Compound, Space group, Case, Functional, Result
Ca2Mg3Ga, "R-3m, rhombohedral", "In atom occupying a Ga lattice site, 1 of 4 replaced", HSE06, density of electronic states g(E) within roughly 0.4 eV on either side of the Fermi level 0.502 states/eV per atom
CrRu3, P-6m2, "Mo substituting for Cr, 1 in 9", r²SCAN, density of electronic states g(E) within roughly 0.4 eV on either side of the Fermi level 0.999 states/eV per atom
MnNiZn3Cd3, "Amm2, orthorhombic", -, LDA, density of electronic states g(E) within roughly 0.4 eV on either side of the Fermi level 0.441 states/eV per atom; degree of spin polarisation around E_F -19.23 %; highest spin magnetic moment among all atomic sites 3.219 μB
Mo4Al3, "I4/mmm, tetragonal", -, HSE06, density of electronic states g(E) within roughly 0.4 eV on either side of the Fermi level 0.385 states/eV per atom
Hf4AlGe7, C2, "neutral Ge-on-Al antisite, 48-atom cell", r²SCAN, density of electronic states g(E) within roughly 0.4 eV on either side of the Fermi level 0.206 states/eV per atom
Y5SbBi4, Immm, -, r²SCAN, density of electronic states g(E) within roughly 0.4 eV on either side of the Fermi level 0.130 states/eV per atom
NbPd6Zn, "P4/mmm, tetragonal", "neutral vacant Pd site (next to 2 Nb, 8 Pd and 2 Zn), calculated in a cell of 32 atoms", r²SCAN, density of electronic states g(E) within roughly 0.4 eV on either side of the Fermi level 0.422 states/eV per atom
PdAu2Zn5, "C2/m, monoclinic", -, N12, density of electronic states g(E) within roughly 0.4 eV on either side of the Fermi level 0.233 states/eV per atom
Co2AlSi2, P-3m1, "Mn substituting for Co, 1 in 12", AM05, density of electronic states g(E) within roughly 0.4 eV on either side of the Fermi level 0.449 states/eV per atom
Sc3RhGaAl2Sn2, "Amm2, orthorhombic", -, N12, density of electronic states g(E) within roughly 0.4 eV on either side of the Fermi level 0.402 states/eV per atom
Ti7Bi, "I4/mmm, tetragonal", "Mn atom occupying a Ti lattice site (next to 4 Bi and 8 Ti), 1 of 28 replaced", HSE06, density of electronic states g(E) within roughly 0.4 eV on either side of the Fermi level 0.608 states/eV per atom; degree of spin polarisation around E_F 16.25 %; net μ_spin per cell 4.518 μB; highest spin magnetic moment among all atomic sites 4.351 μB
Ni6InSn, "P-6m2, hexagonal", "neutral B interstitial, calculated in a cell of 24 atoms", PBEsol, density of electronic states g(E) within roughly 0.4 eV on either side of the Fermi level 0.740 states/eV per atom
CaNiCuSi2, I-4m2, -, HSE06, density of electronic states g(E) within roughly 0.4 eV on either side of the Fermi level 0.370 states/eV per atom
Ca3WN3, "P63/m, hexagonal", -, r2SCAN+rVV10, density of electronic states g(E) within roughly 0.4 eV on either side of the Fermi level 0.352 states/eV per atom
Sc2Ni2Si, "Immm, orthorhombic", -, HSE06, density of electronic states g(E) within roughly 0.4 eV on either side of the Fermi level 0.469 states/eV per atom
Sr2Rh4ZnGa3, "C222, orthorhombic", -, PBEsol, density of electronic states g(E) within roughly 0.4 eV on either side of the Fermi level 0.368 states/eV per atom
Ta7WC4, Pm, "neutral Ta vacancy (site 3 of 7), 24-atom cell", PBEsol, density of electronic states g(E) within roughly 0.4 eV on either side of the Fermi level 0.418 states/eV per atom
Ag12CuIn3, P4/mmm, "neutral O interstitial, 32-atom cell", r2SCAN+rVV10, density of electronic states g(E) within roughly 0.4 eV on either side of the Fermi level 0.288 states/eV per atom
1T-VSe2, P-3m1, -, r²SCAN, density of electronic states g(E) within roughly 0.4 eV on either side of the Fermi level 0.580 states/eV per atom; degree of spin polarisation around E_F 78.13 %; highest spin magnetic moment among all atomic sites 1.301 μB
CaAl3Ge, "P1, triclinic", -, r²SCAN, density of electronic states g(E) within roughly 0.4 eV on either side of the Fermi level 0.396 states/eV per atom; G_VRH 12.84 GPa; E_VRH 35.96 GPa; Poisson's ratio ν_H in the Hill approximation 0.400
V5RuGa2, P-4m2, -, HSE06, density of electronic states g(E) within roughly 0.4 eV on either side of the Fermi level 0.704 states/eV per atom
WTiSn2S8, "C2/m, monoclinic", "neutral H interstitial, calculated in a cell of 24 atoms", PBEsol, density of electronic states g(E) within roughly 0.4 eV on either side of the Fermi level 0.392 states/eV per atom
Ca3In12Sn, "P4/mmm, tetragonal", "Mg atom occupying an In lattice site (site 3 of 5), 1 of 24 replaced", BEEF-vdW, density of electronic states g(E) within roughly 0.4 eV on either side of the Fermi level 0.492 states/eV per atom
In5Ga2As2Sb5, "Cm, monoclinic", -, PBEsol, density of electronic states g(E) within roughly 0.4 eV on either side of the Fermi level 0.066 states/eV per atom